crystal & system & theory & remark & result \\
\hline
β-trisilicon tetranitride & Os substituting for Si (Os$_\text{Si}$), charge +2, spin 1, about Cs symmetry, nucleus: Os with 4 N at 1.81 to 1.89 Å, part of the defect and with the most spin & HSE & transition-metal guests' couplings missed their lab check; the ground state is unsure; much of the isotropic part may be the PAW potential's error; the PAW potential made test molecules' isotropic parts too large; the orbital term is left out, and may be large; the isotropic part lacks core polarization; in a test radical the isotropic part was over 25% off the all-electron value & smallest-magnitude principal value of the ¹⁸⁹Os hyperfine tensor -207 MHz; principal value of A(¹⁸⁹Os) of intermediate magnitude -244 MHz; strongest principal component of the osmium-189 hyperfine interaction -291 MHz \\
shorted FeCAP made of (001)-oriented Pca21 HfO$_2$ and (0001)-oriented, zirconium-terminated ZrB$_2$ electrodes & 8 cation layers thick, AlB$_2$-type ZrB$_2$ strained to match the film, abrupt interfaces, single domain, polarization referenced to cubic fluorite & PBEsol on r2SCAN+rVV10 geometries & not checked against measurements & out-of-plane electric field in the film (negative when opposite to the polarization) -3.5 MV/cm \\
amorphous multicomponent oxide with In, Ga and Zn cations in a mole ratio of 2:1:3 & Zn atom (bonded to 4 O at 1.94 to 2.14 Å), pristine, quenched model 3 & r2SCAN with semicore states & such values missed their lab check; a learned potential made the glass & ⁶⁷Zn quadrupolar coupling constant C_Q -22.6 MHz \\
Rh(100) with adsorbed HCOOH & - & optB88-vdW//rev-vdW-DF2 & the same calculation in rev-vdW-DF2 missed its lab check & adsorption energy (negative values indicate binding) -0.82 eV; ΔE$_f$ (vs. H$_2$O(g), CH$_4$(g), H$_2$(g)) 1.08 eV \\
hydroxylated (-111) surface of monoclinic HfO$_2$ with 2.3 terminal and 2.3 bridging OH groups per nm² & Cl atom (bonded to P) of intact adsorbed PCl3, θ = 0.76 nm⁻² & r2SCAN ΔSCF on r2SCAN+rVV10 geometries & not checked against measurements; at best metastable, as a reacted form is lower & Cl 2p3/2 XPS chemical shift referenced to the Cl atom bonded to P in the free PCl$_3$ molecule -1.14 eV; initial-state contribution to the Cl 2p3/2 core-level shift relative to Cl bonded to P in gas-phase PCl$_3$ 0.10 eV; screening contribution to the Cl 2p3/2 binding energy shift with respect to Cl bound to P in gaseous PCl$_3$ -1.24 eV \\
gas-phase ligand exchange Ir(hfac)(CO)2 + BH3 → IrH(CO)2 + BH2OC(CF3)(CHC(CF3)(O)) & hfac: hexafluoroacetylacetonate & ωB97X-D3(BJ) & - & bond length r(Ir–O) (reactant 1, reacting bond) 2.05 Å; Mayer's bond order for the reacting iridium-oxygen bond in the first-listed reactant 0.88; atomic charge of Ir in the first reactant from Hirshfeld population analysis 0.10 e; R_B–H (reacting bond in reactant 2) 1.20 Å; Mayer bond order of the second reactant's reacting boron–hydrogen bond 0.98; charge on the boron centre in the second reactant by Hirshfeld partitioning 0.18 e \\
Ga$_2$O$_3$ in the amorphous phase & Ga atom (bonded to 4 O; 2.48 Å from the defect) at interstitial H (charge -1; as a hydroxyl; nearest metals Ga at 2.4 Å, Ga at 2.5 Å, Ga at 2.6 Å, Ga at 2.6 Å and Ga at 2.9 Å) & r²SCAN & such values missed their lab check; a learned potential made the glass; metals trap two of the electrons; includes a lasting rearrangement of the glass & ⁷¹Ga QCC (C_Q) 11.9 MHz; quadrupolar asymmetry parameter η$_Q$ 0.55 \\
elementary step Al(Me-amd)(C$_2$H$_5$)$_2$* → Al(C$_2$H$_5$)$_2$* + Me-amd* on the Al-terminated NiAl(100) surface & Me-amd: N,N'-dimethylacetamidinate & optB88-vdW//rev-vdW-DF2 & the same calculation in rev-vdW-DF2 missed its lab check & saddle-point energy with respect to the gaseous reactant -2.53 eV \\
cubic diamond (carbon) & As–vacancy complex (As$_\text{C}$–V$_\text{C}$), M$_{tot}$ = 1 μ_B at q = 0, M$_{tot}$ = 0 μ_B at q = -1 & HSE06 + one-dimensional multiphonon theory & from an extrapolated curve; other routes probably dominate; such values missed their lab check badly, and real capture can be far faster & hole trapping cross-section at 300 K, direct multiphonon mechanism, trap charge -1 before capture 1.4e-22 cm²; hole trapping cross-section at 150 K, direct multiphonon mechanism, trap charge -1 before capture 2.4e-22 cm²; hole trapping cross-section at 450 K, direct multiphonon mechanism, trap charge -1 before capture 1.5e-22 cm²; direct multiphonon hole capture coefficient at 300 K for the defect in charge state -1 2.1e-15 cm³/s; thermal activation energy of σ$_p$ near 300 K, hole capture by the defect in charge state -1 -0.01 eV \\
bilayer of WSiGeN4 (N-Si-N-W-N-Ge-N from the bottom) on WSi2N4 sliding from AbBcBbA BcCaCcB to AbBcBbA CaAbAaC stacking & atomic planes listed from the bottom, A/B/C for anions, layers strained to share one in-plane unit cell & rev-vdW-DF2 & not checked against measurements; this method probably binds layers somewhat too strongly & interlayer binding energy (in AbBcBbA BcCaCcB stacking) 23.46 meV/Å²; sliding barrier (out of AbBcBbA BcCaCcB stacking) 12.42 meV per unit cell; sliding barrier per area (out of AbBcBbA BcCaCcB stacking) 1.668 meV/Å²; sliding barrier (out of AbBcBbA CaAbAaC stacking) 12.39 meV per unit cell \\
α-beryllia & B substituting for O (B$_\text{O}$), -3 charge state, 1 × 10²⁰ defects per cm³, excluding scattering by free carriers, isotropic average & PBEsol (partly with r2SCAN force constants) + T-matrix and Boltzmann transport & the same calculation in r2SCAN missed its lab check on dopants that give free carriers; the defect's scattering is probably a little low & reduction in lattice thermal conductivity at 300 K 61 %; defect contribution to the thermal resistivity at 300 K 4.2 m K/kW \\
free-standing (-111) slab of monoclinic (P21/c) HfO$_2$ with 6 cation layers & 2 H$_2$O per face per 44 Å² cell, 2 Y_Hf and 1 O vacancy, surface-layer dopants & PBEsol on r2SCAN+rVV10 geometries & not checked against measurements; includes a lasting rearrangement of the host; sensitive to the arrangement of H & ΔE$_{vac}$(doped) − ΔE$_{vac}$(undoped) with ΔE$_{vac}$ taken as dopant-side face minus far face -0.38 eV \\